Computed values

## InOPSe2Te in P1, triclinic
r2SCAN+D3(BJ)-ATM results
static dielectric constant: 10

## BiCs2F5O in I4mm, tetragonal, on the lattice of Cs2SbOF5
DFT (r2SCAN) results
theoretical smallest direct gap: 2.396 eV